Computed values

compound & case & functional & remark & spacing of the (q/q−1) and (q+1/q) charge transition levels, U_eff = ε(q/q−1) − ε(q+1/q), at q = +1 [eV] & spacing of the (q/q−1) and (q+1/q) charge transition levels, U_eff = ε(q/q−1) − ε(q+1/q), at q = 0 [eV] & spacing of the (q/q−1) and (q+1/q) charge transition levels, U_eff = ε(q/q−1) − ε(q+1/q), at q = -1 [eV] \\
\hline
C interstitial near the interface of SiO$_{2}$ on the (0001) and (000-1) faces of 4H-SiC, model 3 & 0.9 Å into the amorphous SiO2 from interface 1, the Si face, (0001), of 4H-SiC against SiO2, bonded to 1 C + 1 H at charge +2, bonded to 1 C + 1 H + 1 Si at charge -2 & TASK & one site in one model; the defect moves or rebonds away from this site; the same calculation in HSE06 missed its lab check & 0.31 & 3.17 & -0.02 \\